Relaxed structures from a DFT study of one Kr atom in amorphous SnO2

They can include metastable forms, forms that only their symmetry keeps from distorting, and reference structures, such as a clean host or a free molecule. Many lattices were held, and may come from another functional. Learned potentials proposed many of the starting structures, and made any amorphous part.

A cell of the film with one added Kr (1 Kr, 70 O and 35 Sn atoms), relaxed in r2SCAN+rVV10:
106
Lattice="10.6012 -0.0528 0.2385 -0.0532 11.1189 -0.2633 0.2412 -0.2624 10.9249" pbc="T T T"
O 6.045 4.229 0.189
Sn 0.715 6.954 0.217
O 4.906 6.978 0.284
O 10.286 8.625 0.252
O 2.609 2.518 0.641
Sn 4.155 3.892 0.677
O 2.271 9.499 0.744
O 6.311 0.276 0.933
O 7.682 8.647 0.923
Sn 9.673 4.209 1.125
O 4.744 9.197 1.397
O 9.59 6.233 1.52
O 0.433 0.395 1.613
Sn 7.023 2.055 1.675
O 6.783 6.118 1.762
O 5.099 2.648 1.895
O 3.688 5.336 1.991
Sn 6.598 10.01 2.137
O 8.328 3.379 2.237
O 0.641 3.717 2.157
O 1.471 6.876 2.164
Sn 1.647 1.874 2.347
Sn 5.014 7.051 2.351
Sn 8.225 7.294 2.555
Sn 3.226 9.861 2.647
O 8.362 -0.091 2.826
O 3.314 0.73 2.785
Sn 1.937 5.056 3.073
O 6.592 8.32 3.232
O 9.633 8.513 3.324
Sn 10.107 10.538 3.277
O 2.825 3.192 3.374
O 3.515 8.011 3.441
O 1.341 9.585 3.355
O 6.557 1.642 3.628
O 5.127 10.434 3.652
Sn 4.518 2.162 3.774
O 0.881 0.939 3.97
Sn 0.703 7.784 4.005
O 0.196 5.773 4.07
O 7.999 6.051 4.134
O 5.111 6.316 4.198
Kr 9.618 2.669 4.592
O 5.535 3.647 4.873
O 2.668 5.456 4.933
O 10.004 10.524 5.345
Sn 6.361 5.431 5.406
Sn 3.72 7.235 5.43
Sn 7.062 2.392 5.48
O 4.684 1.316 5.623
Sn 5.579 10.456 5.633
O 1.684 2.663 5.734
Sn 9.241 5.832 5.677
O 1.901 8.033 5.68
O 7.418 0.466 5.888
O 7.896 4.189 5.908
Sn 0.997 0.844 5.993
O 10.079 7.645 5.996
O 4.596 8.835 6.265
O 2.323 10.691 6.253
O 7.108 9.258 6.5
Sn 1.91 4.411 6.558
O 5.019 6.276 6.737
O 7.567 6.543 6.68
Sn 8.708 10.429 6.87
O 10.49 5.016 6.979
O 3.803 4.016 7.266
O 6.444 2.693 7.39
Sn 0.741 7.809 7.439
Sn 4.562 2.168 7.502
O 2.343 6.208 7.52
O 5.033 0.055 7.783
O 10.284 0.688 7.788
Sn 6.452 7.803 7.77
O 9.578 9.016 8.136
Sn 2.928 10.666 8.142
O 2.862 1.626 8.239
O 1.106 3.587 8.307
O 8.913 3.049 8.512
O 7.825 0.382 8.629
Sn 4.013 5.638 8.601
O 1.775 9.068 8.694
O 4.73 7.576 8.8
O 6.058 5.091 8.906
Sn 10.115 4.69 8.977
O 10.59 6.643 9.212
Sn 7.011 3.244 9.296
O 7.809 7.074 9.317
O 6.778 9.284 9.352
Sn 9.442 1.245 9.555
O 5.361 1.939 9.604
Sn 6.086 0.021 9.731
O 4.177 10.23 9.742
O 1.676 0.436 9.809
Sn 1.937 2.587 9.811
O 3.469 4.107 9.895
Sn 8.724 8.776 10.015
O 2.719 6.836 10.23
O 9.588 10.62 10.349
O 8.628 4.688 10.415
Sn 4.021 8.349 10.548
O 0.767 4.747 10.591
Sn 0.94 10.102 10.643
O 7.86 1.911 10.671
Sn 6.924 5.893 10.671
O 10.605 2.319 10.806

A cell of the film with one added Kr (1 Kr, 70 O and 35 Sn atoms), relaxed in r2SCAN+rVV10:
106
Lattice="10.6012 -0.0528 0.2385 -0.0532 11.1189 -0.2633 0.2412 -0.2624 10.9249" pbc="T T T"
O 5.916 4.365 0.219
Sn 1.065 6.77 0.277
O 2.533 2.617 0.517
O 5 6.98 0.537
O 0.041 8.561 0.581
O 6.472 0.556 0.822
Sn 3.844 4.213 0.797
O 7.829 9.158 0.826
O 2.503 9.389 0.751
Sn 6.653 2.544 1.034
Sn 9.615 4.154 1.079
O 5.037 9.386 1.383
O 0.657 0.332 1.521
O 2.549 5.545 1.558
O 9.97 6.144 1.569
O 7.325 6.561 1.603
Sn 8.912 7.868 1.894
O 4.954 3.058 1.997
O 8.189 3.217 2.07
Sn 1.601 1.993 2.188
O 0.382 3.68 2.202
Sn 6.698 10.481 2.191
Sn 5.645 7.471 2.478
O 3.298 0.766 2.598
Sn 3.387 9.88 2.554
O 1.018 6.879 3.141
O 7.128 8.688 3.147
O 8.548 0.299 3.165
O 2.74 3.283 3.213
O 3.779 7.962 3.241
Sn 10.376 10.739 3.218
Sn 1.566 4.983 3.307
O 6.375 1.497 3.361
O 9.792 8.848 3.387
O 1.619 9.877 3.507
O 5.156 10.334 3.648
Sn 4.416 2.046 3.678
O 0.682 1.374 3.875
O 5.455 6.156 4.048
Kr 8.663 6.391 4.245
Sn 0.793 8.305 4.43
Sn 7.963 1.685 4.586
O 7.605 3.707 4.867
O 0.301 4.489 4.904
O 2.706 5.516 4.911
O 4.627 3.506 5.007
Sn 3.834 7.171 5.148
O 10.049 10.701 5.25
O 4.408 0.983 5.46
Sn 5.991 4.778 5.534
Sn 5.564 10.421 5.651
O 9.471 2.275 5.79
O 7.418 0.222 5.908
O 2.092 2.622 5.947
O 2.188 8.115 5.853
O 5.043 8.54 5.933
Sn 0.664 1.221 5.958
Sn 9.091 4.282 6.177
O 10.171 8.218 6.212
O 1.91 10.947 6.354
Sn 1.672 4.606 6.458
O 7.438 5.752 6.558
O 4.882 6.127 6.627
Sn 4.045 2.436 6.782
O 7.278 9.006 6.804
Sn 8.924 10.105 6.791
O 5.997 3.017 7.12
O 10.252 5.637 7.212
O 3.449 4.231 7.369
Sn 6.425 7.338 7.472
Sn 0.683 7.792 7.641
O 4.947 -0.151 7.746
O 2.063 6.248 7.665
O 10.022 0.683 7.818
O 0.782 3.536 8.1
O 8.598 3.751 8.087
Sn 2.778 10.843 8.104
O 9.679 9.063 8.393
O 3.199 1.749 8.453
Sn 3.821 5.775 8.619
O 4.767 7.582 8.658
O 1.788 9.108 8.776
Sn 6.758 3.317 8.933
O 5.971 5.234 8.912
O 7.859 -0.153 8.975
Sn 10.086 4.926 9.092
O 7.703 7.218 9.217
Sn 5.845 0.038 9.619
O 10.67 6.795 9.612
O 1.407 0.512 9.671
Sn 9.544 0.997 9.709
Sn 1.88 2.741 9.675
Sn 8.257 9.16 9.791
O 6.222 9.267 9.795
O 3.914 10.419 9.786
O 5.546 1.967 9.906
O 3.466 4.203 9.861
O 8.03 2.26 10.204
O 2.94 6.937 10.18
O 0.855 4.622 10.466
O 8.677 4.822 10.516
Sn 4.358 8.475 10.493
Sn 6.938 5.935 10.624
Sn 1.081 9.949 10.591
O 9.684 10.494 10.578
O 10.567 2.333 10.787

A cell of the film with one added Kr (1 Kr, 70 O and 35 Sn atoms), relaxed in r2SCAN+rVV10:
106
Lattice="10.6012 -0.0528 0.2385 -0.0532 11.1189 -0.2633 0.2412 -0.2624 10.9249" pbc="T T T"
O 6.029 4.277 0.185
Sn 0.74 7.011 0.205
O 10.235 8.651 0.236
O 4.967 7.062 0.322
O 2.56 2.59 0.726
Sn 4.171 3.864 0.72
O 2.211 9.419 0.661
O 6.353 0.28 0.833
O 7.637 8.627 0.904
Sn 9.662 4.264 1.163
O 4.695 9.313 1.293
O 9.611 6.289 1.58
O 0.44 0.423 1.671
Sn 7.157 1.969 1.7
O 6.79 6.086 1.835
O 5.169 2.579 1.854
O 3.699 5.353 1.98
O 1.494 6.961 2.143
Sn 6.526 10.015 2.061
O 0.63 3.809 2.208
O 8.468 3.269 2.322
Sn 4.996 7.051 2.382
Sn 1.534 1.968 2.457
Sn 3.131 9.851 2.467
O 8.303 -0.04 2.642
Sn 8.204 7.334 2.565
O 3.182 0.75 2.784
Sn 1.949 5.128 3.05
O 6.533 8.345 3.191
O 1.21 9.664 3.2
Sn 9.972 10.65 3.284
O 2.855 3.214 3.402
O 3.522 8.081 3.405
O 9.526 8.608 3.354
O 6.612 1.625 3.613
O 5.208 10.525 3.586
Sn 4.564 2.152 3.729
O 0.304 1.341 4.017
O 0.221 5.862 4.009
Sn 0.628 7.885 3.997
O 8.014 6.248 4.247
O 5.102 6.306 4.214
O 5.636 3.666 4.797
O 2.663 5.443 4.92
Kr 2.865 10.724 5.068
Sn 6.47 5.379 5.32
O 9.977 10.459 5.348
Sn 7.131 2.334 5.433
O 8.249 3.95 5.386
Sn 3.714 7.164 5.495
O 4.928 1.413 5.607
Sn 9.358 5.711 5.647
O 1.905 8.105 5.632
Sn 5.692 10.336 5.578
O 1.842 2.564 5.809
O 7.463 0.374 5.873
Sn 0.673 1.014 6.04
O 10.073 7.61 6.033
O 4.575 8.816 6.183
O 7.159 9.078 6.497
Sn 1.976 4.384 6.564
O 5.194 6.284 6.705
O 7.714 6.115 6.832
Sn 8.663 10.393 6.893
O 10.597 4.94 6.962
O 1.265 10.681 7.046
O 6.521 2.845 7.326
O 3.872 4.026 7.27
O 2.505 6.266 7.401
Sn 0.755 8.007 7.418
Sn 4.647 2.168 7.495
O 9.81 1.038 7.588
O 4.982 0.005 7.705
Sn 6.567 7.568 7.784
O 9.588 9.074 8.171
O 2.936 1.638 8.276
O 1.157 3.616 8.338
Sn 2.845 10.721 8.253
O 8.889 3.212 8.55
Sn 4.02 5.635 8.642
O 7.761 0.359 8.672
O 4.763 7.568 8.755
O 1.887 8.988 8.867
Sn 10.157 4.76 8.995
O 6.069 5.192 8.95
O 10.714 6.687 9.143
Sn 6.995 3.322 9.298
O 7.904 7.058 9.342
O 6.768 9.231 9.322
Sn 9.382 1.332 9.548
O 5.417 1.943 9.522
Sn 6.059 -0.021 9.702
O 4.169 10.268 9.768
O 1.713 0.496 9.947
Sn 1.958 2.61 9.852
O 3.518 4.072 9.908
Sn 8.687 8.835 10.026
O 2.787 6.744 10.243
O 9.582 10.689 10.325
O 8.669 4.771 10.493
Sn 4.018 8.341 10.463
O 0.761 4.803 10.612
O 7.879 2.02 10.688
Sn 6.963 5.932 10.743
Sn 0.888 10.144 10.688
O 10.6 2.372 10.783

A cell of the film with one added Kr (1 Kr, 70 O and 35 Sn atoms), relaxed in r2SCAN+rVV10:
106
Lattice="10.6012 -0.0528 0.2385 -0.0532 11.1189 -0.2633 0.2412 -0.2624 10.9249" pbc="T T T"
O 5.923 4.232 0.261
Sn 0.681 7.045 0.259
O 5 7.18 0.333
O 10.241 8.713 0.303
O 2.678 2.176 0.54
O 2.183 9.424 0.625
O 6.363 0.196 0.813
O 7.61 8.513 0.929
Sn 4.105 3.725 0.97
Sn 9.664 4.234 1.219
O 4.609 9.358 1.364
O 0.517 0.347 1.548
O 9.515 6.268 1.596
Sn 7.343 1.805 1.717
O 5.317 2.38 1.913
O 3.622 5.545 1.864
O 6.693 6.06 1.903
Sn 6.524 9.912 1.999
O 0.624 3.78 2.19
O 1.401 7.025 2.206
O 8.291 11.012 2.212
Sn 1.57 1.946 2.262
O 8.465 3.257 2.348
Sn 4.912 7.064 2.39
Sn 2.981 9.802 2.521
Sn 8.137 7.261 2.642
O 2.999 3.361 2.754
O 3.132 0.671 2.933
Sn 1.927 5.161 3.024
O 6.476 8.336 3.249
Sn 10.008 10.639 3.194
O 9.459 8.611 3.312
O 1.173 9.662 3.345
O 3.496 8.126 3.485
O 5.242 10.584 3.597
Sn 4.908 1.511 3.653
O 6.926 1.559 3.692
O 0.411 1.316 3.868
O 0.175 5.804 4.032
Sn 0.478 7.858 4.048
O 4.939 6.276 4.203
O 7.944 6.08 4.269
O 5.847 3.612 4.912
O 2.605 5.426 4.954
Kr 3.005 2.519 5.118
Sn 6.315 5.44 5.334
O 9.922 10.514 5.28
O 8.772 3.599 5.423
Sn 7.319 2.333 5.535
Sn 3.619 7.282 5.519
O 5.187 1.283 5.696
Sn 9.316 5.507 5.66
O 1.736 8.012 5.66
Sn 5.672 10.357 5.69
Sn 0.624 1.046 5.907
O 7.53 0.309 5.954
O 0.694 3.026 6.047
O 9.858 7.57 5.96
O 4.175 9.129 6.174
O 2.168 -0.116 6.305
O 5.184 6.514 6.635
O 7.042 8.992 6.566
Sn 1.878 4.519 6.675
O 7.65 5.897 6.854
Sn 8.672 10.272 6.901
O 10.606 5.406 7.204
O 6.641 2.899 7.417
O 3.863 4.096 7.37
Sn 0.603 7.701 7.405
O 2.503 6.331 7.481
Sn 4.787 2.218 7.578
O 5.089 0.036 7.776
O 10.15 0.589 7.782
Sn 2.904 10.615 7.834
Sn 6.585 7.431 7.889
O 3.011 1.649 8.142
O 9.517 8.902 8.163
O 1.282 3.811 8.489
O 1.731 9.056 8.539
O 9.003 3.117 8.581
O 7.808 0.301 8.676
O 4.727 7.528 8.772
Sn 3.914 5.606 8.858
O 6.019 5.199 9.006
Sn 10.158 4.731 9.136
Sn 7.069 3.298 9.424
O 10.664 6.689 9.381
O 7.916 6.971 9.411
O 6.758 9.161 9.391
O 1.58 0.418 9.519
Sn 9.462 1.257 9.54
O 5.492 1.915 9.559
O 4.082 10.234 9.623
Sn 6.056 -0.078 9.677
Sn 2.043 2.474 9.761
O 3.49 4.009 10.105
Sn 8.698 8.773 10.07
O 2.747 6.803 10.276
O 9.578 10.625 10.319
O 8.568 4.662 10.517
Sn 4.033 8.391 10.463
Sn 0.947 10.133 10.488
O 7.972 1.955 10.723
O 0.718 4.828 10.721
O 10.688 2.335 10.777
Sn 6.895 5.882 10.817

A cell of the film with one added Kr (1 Kr, 70 O and 35 Sn atoms), relaxed in r2SCAN+rVV10:
106
Lattice="10.684 0.0784 0.0912 0.0793 10.8844 -0.5332 0.0901 -0.5462 10.9422" pbc="T T T"
O 9.528 10.187 -0.406
O 0.228 1.687 0.09
O 7.968 8.505 0.126
Sn 3.489 9.874 0.164
Sn 7.371 6.693 0.35
O 9.469 3.82 0.438
O 1.588 10.441 0.404
Sn 4.94 5.122 0.558
O 2.051 3.107 0.837
O 3.845 0.974 1.076
Sn 0.112 6.742 1.158
O 6.833 0.09 1.279
O 8.925 6.031 1.412
O 3.349 5.919 1.466
Sn 8.675 9.839 1.467
O 7.403 2.942 1.683
O 4.554 3.517 1.771
O 1.718 7.961 1.773
O 4.329 9.096 1.816
Sn 5.703 1.799 1.851
O 6.197 6.038 1.87
Sn 1.122 1.443 1.964
O 0.495 5.065 2.268
O 9.979 8.46 2.287
Sn 2.427 4.409 2.462
Sn 9.175 4.16 2.581
O 7.22 8.373 2.593
O 10.243 0.175 2.698
Sn 3.415 7.499 2.78
Sn 0.855 9.454 3.003
O 10.429 2.618 3.095
Sn 5.994 9.777 3.224
O 2.053 0.232 3.397
O 5.055 0.732 3.469
O 2.377 2.732 3.453
O 7.843 -0.028 3.634
Sn 6.819 6.614 3.675
O 8.704 5.72 3.863
O 2.608 5.863 3.932
O 4.99 7.928 4.035
O 8.203 2.906 4.115
O 6.194 4.734 4.075
O 2.439 8.662 4.131
Sn 9.316 1.196 4.346
Sn 3.287 1.384 4.58
O 10.518 10.3 4.649
O 0.159 7.439 5.206
O 6.336 10.043 5.19
O 0.091 4.717 5.277
O 7.508 7.453 5.367
O 4.867 2.39 5.463
Sn 6.789 3.494 5.465
Sn 9.227 6.257 5.747
Sn 1.636 6.023 5.752
Sn 3.53 8.833 5.824
Kr 4.699 5.867 5.913
O 3.849 -0.059 5.95
O 1.851 1.746 6.08
O 9.882 1.987 6.149
O 7.34 1.716 6.364
O 2.454 4.183 6.542
O 8.158 4.717 6.546
Sn 10.608 9.261 6.468
O 1.887 9.823 6.5
Sn 0.571 3.325 6.641
Sn 5.552 0.871 6.72
O 8.82 10.231 6.675
O 2.567 7.381 6.802
Sn 7.134 8.915 6.755
O 5.017 8.551 7.144
O 9.12 7.656 7.221
O 5.758 3.808 7.446
O 0.595 5.723 7.593
Sn 2.163 0.745 7.776
Sn 8.917 1.326 7.852
Sn 3.821 3.756 8.002
O 6.403 6.546 8.038
O 4.123 1.624 8.051
O 6.313 -0.12 8.226
O 0.152 0.401 8.316
Sn 7.296 4.824 8.386
O 0.343 8.668 8.361
O 10.37 3.108 8.487
O 7.897 2.911 8.695
O 3.518 5.653 8.681
O 7.551 8.814 8.74
Sn 4.821 7.337 8.901
O 2.149 2.559 8.986
Sn 1.649 6.442 9.108
Sn 9.251 7.876 9.312
O 8.598 5.911 9.526
O 2.618 -0.007 9.631
Sn 0.594 10.266 9.605
Sn 6.79 10.402 9.648
O 8.394 0.72 9.814
O 2.979 7.863 9.771
O 5.15 9.188 9.873
O 4.244 3.51 10.011
Sn 0.596 3.066 10.247
O 0.187 7.2 10.347
Sn 3.656 1.646 10.406
O 6.828 4.265 10.515
O 1.231 4.955 10.537
O 5.855 1.406 10.637
O 5.458 6.416 10.626
Sn 7.849 2.481 10.652

A cell of the film with one added Kr (1 Kr, 70 O and 35 Sn atoms), relaxed in r2SCAN+rVV10:
106
Lattice="10.684 0.0784 0.0912 0.0793 10.8844 -0.5332 0.0901 -0.5462 10.9422" pbc="T T T"
O 5.264 7.217 -0.287
O 0.744 1.975 0.088
Sn 4.606 5.308 0.067
Sn 9.772 5.861 0.103
O 8.207 8.438 0.251
Sn 3.468 9.768 0.26
O 1.562 10.46 0.415
Sn 6.836 7.294 0.978
O 3.937 0.88 1.095
O 6.914 0.007 1.289
O 3.213 5.785 1.412
O 8.225 5.772 1.366
O 2.394 8.428 1.448
Sn 8.874 10.116 1.366
O 7.497 2.834 1.534
O 2.376 3.173 1.537
Sn 5.745 1.709 1.785
O 4.995 3.608 1.845
O 4.826 9.116 1.829
O 10.316 3.873 2.002
O 5.534 6.295 2.201
O 10.207 8.932 2.159
Sn 0.782 2.198 2.322
O 9.979 0.857 2.538
Kr 0.487 6.342 2.497
Sn 8.551 4.063 2.735
Sn 3.656 7.494 2.681
Sn 1.159 9.668 2.712
O 7.243 8.177 2.768
Sn 3.506 4.359 2.913
O 7.982 10.742 3.128
O 2.019 0.596 3.236
Sn 6.143 9.822 3.264
O 5.185 0.807 3.497
O 8.408 5.634 3.961
O 2.978 5.963 4.038
Sn 6.538 6.572 4.005
O 2.495 8.671 3.975
O 2.553 3.134 4.077
O 7.935 2.793 4.162
O 10.714 2.509 4.288
O 4.993 7.975 4.251
Sn 9.29 1.038 4.545
Sn 3.336 1.375 4.542
O 5.661 4.832 4.451
O 10.728 10.32 4.523
O 6.514 9.985 5.219
O 0.213 4.893 5.304
O 0.301 7.404 5.286
O 7.598 7.458 5.407
O 4.834 2.336 5.546
Sn 6.586 3.489 5.603
O 3.954 -0.21 5.675
Sn 3.664 8.742 5.67
Sn 9.302 6.212 5.768
Sn 1.875 5.974 5.924
O 1.926 1.507 6.085
Sn 0.601 3.044 6.051
O 7.217 1.668 6.293
Sn 10.719 9.222 6.338
O 9.742 1.691 6.381
O 8.017 4.778 6.498
O 2.472 4.129 6.626
O 2.023 9.644 6.566
O 8.914 10.091 6.589
Sn 5.52 0.689 6.661
O 3.397 7.043 6.672
Sn 7.241 8.807 6.821
O 5.105 8.889 7.144
O 9.125 7.56 7.267
O 5.617 4.026 7.419
O 0.922 6.266 7.67
Sn 2.256 0.612 7.813
Sn 8.516 1.125 7.837
O 4.155 1.426 7.932
O 10.499 3.663 7.874
O 6.317 6.667 7.907
Sn 3.787 3.519 8.027
O 6.629 0.029 8.204
O 0.247 8.914 8.32
Sn 7.242 4.95 8.376
O 0.217 0.75 8.548
O 7.777 2.949 8.517
Sn 4.714 7.501 8.668
O 7.594 8.805 8.82
O 2.183 2.45 8.89
O 3.648 5.367 9.111
Sn 9.364 7.926 9.295
O 8.707 5.911 9.438
Sn 1.756 6.234 9.397
Sn 0.282 2.735 9.464
O 2.954 7.857 9.625
O 2.633 -0.093 9.673
Sn 0.67 10.375 9.687
Sn 6.779 10.395 9.664
O 8.436 0.815 9.86
O 5.108 9.212 9.857
O 4.184 3.086 10.1
O 6.567 4.389 10.333
O 1.004 4.538 10.321
O 9.65 9.737 10.447
Sn 7.547 2.577 10.471
O 10.82 7.053 10.497
O 9.371 3.41 10.574
O 5.933 1.334 10.657
Sn 3.037 1.606 10.815

A cell of the film with one added Kr (1 Kr, 70 O and 35 Sn atoms), relaxed in r2SCAN+rVV10:
106
Lattice="10.684 0.0784 0.0912 0.0793 10.8844 -0.5332 0.0901 -0.5462 10.9422" pbc="T T T"
O 9.572 10.164 -0.397
O 5.356 6.951 -0.273
O 0.205 1.65 0.078
O 8.022 8.478 0.132
Sn 3.507 9.847 0.111
O 9.459 3.829 0.363
Sn 7.304 6.718 0.432
O 1.602 10.418 0.392
Sn 4.936 5.083 0.535
O 2.012 3.08 0.843
O 3.905 0.901 1.035
O 6.858 0.025 1.248
Sn 10.713 6.838 1.291
O 8.863 6.027 1.432
Sn 8.707 9.842 1.44
O 4.585 3.329 1.478
O 3.34 5.832 1.482
O 7.444 2.882 1.653
O 1.681 7.939 1.74
Sn 5.751 1.705 1.784
O 4.318 9.054 1.798
Sn 1.081 1.41 1.97
O 6.223 5.852 2.01
O 0.333 5.028 2.227
Sn 2.207 4.423 2.447
O 9.945 8.454 2.352
Sn 9.085 4.152 2.508
O 7.134 8.336 2.48
O 10.247 0.154 2.731
Sn 3.366 7.467 2.758
Sn 0.868 9.439 3.032
O 10.297 2.596 3.058
Sn 5.968 9.77 3.158
O 2.073 0.201 3.363
O 5.053 0.727 3.438
O 2.252 2.682 3.408
O 7.834 -0.053 3.611
O 2.279 5.983 3.812
Sn 6.864 6.715 3.757
O 8.695 5.661 3.87
Kr 4.468 4.462 4.018
O 4.975 7.853 4.045
O 8.032 2.959 4.092
O 2.486 8.71 4.092
Sn 9.231 1.231 4.325
Sn 3.269 1.348 4.563
O 10.605 10.301 4.694
O 6.295 10.007 5.129
O 6.436 5.449 5.214
O 7.848 7.753 5.182
O 0.16 4.711 5.321
O 0.241 7.432 5.309
O 4.856 2.3 5.5
Sn 6.936 3.59 5.657
Sn 9.261 6.24 5.748
Sn 3.721 8.729 5.719
Sn 1.707 6.011 5.791
O 3.816 -0.097 5.98
O 1.859 1.643 6.09
O 9.873 1.984 6.086
O 7.382 1.688 6.347
O 3.275 6.952 6.401
O 2.508 4.115 6.488
Sn 10.69 9.274 6.492
Sn 0.623 3.239 6.6
Sn 5.58 0.823 6.685
O 8.445 4.622 6.723
Sn 7.228 8.899 6.733
O 2.063 9.543 6.654
O 8.879 10.206 6.665
O 5.151 8.57 7.131
O 9.111 7.554 7.271
O 5.784 3.878 7.404
O 0.77 5.819 7.636
Sn 2.307 0.588 7.743
Sn 8.947 1.301 7.83
Sn 3.859 3.721 7.945
O 6.419 6.502 7.978
O 4.181 1.583 8.054
O 6.42 -0.129 8.17
O 0.253 0.315 8.222
O 10.387 3.035 8.438
Sn 7.354 4.839 8.434
O 0.33 8.639 8.379
O 7.869 2.878 8.667
O 3.568 5.612 8.679
O 7.598 8.779 8.733
Sn 4.848 7.301 8.81
O 2.176 2.504 8.977
Sn 1.719 6.331 9.261
Sn 9.283 7.825 9.319
O 8.595 5.899 9.611
Sn 0.63 10.24 9.584
Sn 6.823 10.36 9.596
O 2.663 -0.026 9.666
O 3.006 7.839 9.718
O 8.467 0.691 9.784
O 5.19 9.127 9.844
O 4.29 3.499 9.937
Sn 0.601 2.999 10.206
Sn 3.687 1.671 10.449
O 0.208 7.153 10.377
O 6.842 4.257 10.535
O 5.931 1.336 10.571
Sn 7.849 2.448 10.608
O 1.242 4.876 10.601

A cell of the film with one added Kr (1 Kr, 70 O and 35 Sn atoms), relaxed in r2SCAN+rVV10:
106
Lattice="11.0548 -0.0293 0.2936 -0.033 10.9348 0.0089 0.2999 0.0115 10.9934" pbc="T T T"
O 2.544 1.385 0.212
Sn 0.016 5.696 0.243
O 4.879 2.943 0.397
Sn 2.788 3.44 0.611
O 1.946 9.134 0.567
Sn 2.986 7.307 0.717
O 0.816 4.058 1.049
O 5.836 6.352 1.013
Sn 3.512 10.645 0.965
O 8.069 2.667 1.063
Sn 11.005 8.869 1.122
Sn 9.608 1.197 1.278
O 3.605 5.181 1.258
Sn 6.351 1.578 1.417
O 4.395 8.889 1.358
Sn 7.693 7.047 1.502
O 9.381 5.803 1.606
O 9.025 8.512 1.607
O 0.75 7.085 1.678
O 8.02 0.284 2.081
O 0.073 1.542 2.147
O 4.916 0.559 2.389
Sn 5.369 4.879 2.38
O 2.553 3.041 2.577
O 3.139 7.243 2.671
O 6.773 8.475 2.697
O 10.608 9.882 2.746
O 5.692 2.972 2.835
O 2.525 0.333 2.859
O 7.303 5.493 2.916
Sn 0.562 3.343 3.036
Sn 4.888 8.181 3.195
Sn 8.522 9.564 3.305
O 9.66 3.55 3.431
Sn 3.881 1.81 3.56
Sn 1.476 7.016 3.638
Sn 0.694 0.076 3.691
Sn 9.207 5.43 3.683
O 0.363 5.389 3.822
O 4.922 6.184 3.86
O 1.473 8.984 3.968
O 8.684 7.468 4.207
O 4.124 9.564 4.392
O 0.847 2.014 4.568
O 7.21 10.436 4.629
O 3.906 3.46 4.703
O 9.726 10.706 4.735
O 4.799 1.089 5.28
O 8.031 2.348 5.384
O 2.689 7.128 5.358
O 5.75 8.011 5.561
Sn 2.523 9.2 5.735
Sn 5.584 10.181 5.735
O 1.296 10.785 5.719
O 8.966 5.387 5.819
O 6.404 5.427 5.863
Sn 4.471 6.169 5.857
Sn 8.459 0.524 6.008
Sn 7.564 7.146 5.969
Kr 10.708 7.962 5.971
Sn 7.67 3.917 6.436
Sn 4.386 2.713 6.458
Sn 0.819 1.649 6.585
O 8.188 8.902 6.739
O 0.511 3.565 6.861
O 3.634 4.6 6.886
O 4.009 9.933 6.943
O 6.754 0.338 7.097
O 2.767 1.861 7.182
O 9.911 0.964 7.367
O 6.045 3.316 7.419
O 4.062 6.956 7.699
O 2.034 8.748 7.818
O 1.222 5.957 7.894
Sn 10.492 4.907 7.959
O 8.818 3.805 8.091
O 7.108 6.834 8.067
O 9.787 6.747 8.267
Sn 0.458 7.753 8.446
O 1.022 0.763 8.501
Sn 3.004 5.332 8.637
Sn 4.05 8.787 8.606
O 10.251 9.229 8.605
O 4.816 1.61 8.732
Sn 8.255 8.471 8.705
O 6.036 9.222 8.726
Sn 6.42 0.219 9.147
Sn 2.842 1.27 9.167
Sn 10.201 0.173 9.262
O 4.843 5.04 9.418
Sn 5.757 3.277 9.491
O 8.255 10.413 9.464
O 7.34 2.031 9.576
O 2.743 3.446 9.566
O 3.591 10.38 9.732
Sn 6.231 6.432 9.884
O 10.41 4.647 10.047
O 4.496 7.535 10.136
Sn 8.782 3.403 10.153
O 7.215 4.632 10.179
O 10.11 1.909 10.327
O 2.196 6.153 10.365
O 7.817 7.561 10.488
O 11.018 7.524 10.643
O 5.862 0.267 11.061
O 10.686 10.57 11.175
